Simulation summary

When a Pt atom occupying a C lattice site in zinc-blende SiC (neutral charge state) is calculated with HSE06 (partly with r2SCAN force constants) + T-matrix and Boltzmann transport (remark: the same calculation in r2SCAN missed its lab check; from a small supercell, whose images affect the defect strongly), the phonon thermal conductivity at 300 K and a defect density of 1 × 10¹⁷ cm⁻³ is 536 W m-1 K-1, the lattice component of the thermal conductivity at 300 K with 1 × 10¹⁸ defects per cm³ is 504 W m-1 K-1, the lattice thermal conductivity at 300 K for a defect concentration of 1 × 10¹⁹ cm⁻³ is 373 W m-1 K-1 and the lattice thermal conductivity at 300 K for a defect concentration of 1 × 10²⁰ cm⁻³ is 149 W m-1 K-1.

We ran harmonic transition-state theory on rev-vdW-DF2 on cyclo[C(CCH2)CHCH(O)CHCH](ads) + O(ads) → cyclo[C(CCH)CHCH(O)CHCH](ads) + OH(ads) on Ru(10-11) (remark: this method missed its lab check on barriers) and found that its log10(kf/s⁻¹) at 200 °C, per site at unit coverages is -0.7, its log10(kf/s⁻¹) at 300 °C, per site at unit coverages is 1.7, its log10(kf/s⁻¹) at 400 °C, per site at unit coverages is 3.3 and its log10 of the reverse rate coefficient in s⁻¹ per surface site at 300 °C, for unit coverages of the reacting species is 3.1.

When a Zr atom (bonded to 6 O at 1.97 to 2.14 Å; 1.1 Å into the amorphous ZrO2 from the interface) in a stack of amorphous ZrO2 on amorphous Al2O3 is calculated with r2SCAN ΔSCF on HSE06 geometries (remark: atoms' shifts narrowly missed their lab check; one small model of the interface), the Zr 3d BE shift (reference: mean peak position inside the amorphous ZrO2 film) is -0.11 eV.

When the loss of one F atom from adsorbed SiF2N(CH3)2 to the Co/Si-terminated CoSi(100) surface, leaving SiFN(CH3)2* and F* is calculated with rev-vdW-DF2, the length of the breaking Si-F bond in the transition state is 2.19 angstrom, the imaginary frequency of the transition state (magnitude, rigid slab) is 153 cm⁻¹, the Bader charge on the adsorbate in the transition state (net) is -0.43 e and the zero-point energy correction to the forward activation energy is -0.03 eV.